Calculated properties

[DFT (PBEsol)] (110) intermetallic TiVMnFe surface [P4mm], 4.1-Å-thick slab (remark: doubtful): surface energy γ = 2.90 J/m^2
[PET-MAD-S 1.6 (machine-learned potential)] (110) intermetallic LiRhAl₂ surface [Fm3̄m], 12.7-Å-thick slab: surface energy γ = 1.39 J/m^2
[PET-OMat-S (machine-learned potential)] (010) TaNbAsP surface [Imm2], 8.5-Å-thick slab: surface energy γ = 2.41 J/m^2
[DFT (PBEsol)] Al4P3Sb [R3m], (11-20) surface, 4.0 Å film: surface energy γ = 0.65 J/m^2
[DFT (PBEsol)] RuNiSi2 [P4/mmm], (110) surface, 6.2 Å film: surface energy γ = 1.30 J/m^2
[r²SCAN+rVV10] FeB₄ (iron tetraboride) [Pnnm], (010) facet, 7.9-Å-thick slab (remark: doubtful: it includes the strain energy of another functional's geometry): surface energy γ = 4.11 J/m^2
[PET-OMAD-S (machine-learned potential)] (112̄0) Cd₃Zn₂S₃Se₂ surface [R3m], 6.1-Å-thick slab: surface energy γ = 0.43 J/m^2
[SevenNet-0 (machine-learned potential)] Mg2AgCuAs2 [P-4m2], (001) surface, 6.6 Å film: surface energy γ = 0.37 J/m^2
[PW91] (110) intermetallic CoAuCuIn surface [F4̄3m], 4.3-Å-thick slab (remark: doubtful: it includes the strain energy of another functional's geometry): surface energy γ = 0.79 J/m^2
[PET-OMat-S (machine-learned potential)] InAlN2 [P3m1], (11-20) surface, 6.6 Å film: surface energy γ = 1.35 J/m^2
[MACE-MPA-0 (machine-learned potential)] (112̄0) RbPb₂AsBr₂ surface [P6̄m2], 4.3-Å-thick slab: surface energy γ = 0.22 J/m^2
[DFT (PBE)] (100) ordered PbS₀.₅Se₀.₅ surface [Pmn2₁], 8.6-Å-thick slab (remark: doubtful: it includes the strain energy of another functional's geometry): surface energy γ = 0.21 J/m^2
[DFT (PBE)] scandium zirconium carbide ScZr₂C₃ [I4/mmm], (001) facet, 20.8-Å-thick slab: surface energy γ = 1.71 J/m^2
[PET-OMat-S (machine-learned potential)] (112̄0) wurtzite boron phosphide surface [P6₃mc], 9.5-Å-thick slab: surface energy γ = 1.69 J/m^2
[PET-MAD-S 1.6 (machine-learned potential)] (001) B20 nickel monosilicide surface, 4.5-Å-thick slab: surface energy γ = 1.11 J/m^2
[DFT (r2SCAN)] (010) intermetallic Pd₄Au₃Ag₂In₃ surface [Imm2], 18.9-Å-thick slab (remark: doubtful: it includes the strain energy of another functional's geometry): surface energy γ = 1.11 J/m^2